First-principles data

monoclinic Au2PdSn2 (C2/c), (001) slab, slab thickness = 6.6 Å by r²SCAN (remark: doubtful) => DOS near EF (about ±0.2 eV) 0.357 states/eV per atom
tetragonal Fe4RuZr5 (P4/mmm), (110) slab, slab thickness = 8.9 Å by r²SCAN => DOS near EF (about ±0.2 eV) 0.870 states/eV per atom, spin polarization ratio near the Fermi energy -39.37 %, maximum local spin moment 2.605 μB
monoclinic AlC4TiV2 (C2/m) by LDA => DOS near EF (about ±0.2 eV) 0.311 states/eV per atom
orthorhombic CSiV3 (Cmcm) by HISS => DOS near EF (about ±0.2 eV) 0.453 states/eV per atom
tetragonal RhTa5 (P4/mmm), (110) slab, slab thickness = 4.6 Å by r²SCAN => DOS near EF (about ±0.2 eV) 1.306 states/eV per atom
cubic AuCa2Ga (Fm-3m), (110) slab, slab thickness = 10.2 Å by rMS-RPBEl (remark: doubtful) => DOS near EF (about ±0.2 eV) 0.657 states/eV per atom
Ru3PtNi2 (Pmma), (100) surface, 7.4 Å film by SOGGA => DOS near EF (about ±0.2 eV) 1.705 states/eV per atom
RuCoCu (P-3m1), (10-10) surface, 4.5 Å film by GGA-PBEsol => DOS near EF (about ±0.2 eV) 1.204 states/eV per atom, spin polarization ratio near the Fermi energy -5.64 %, maximum local spin moment 1.590 μB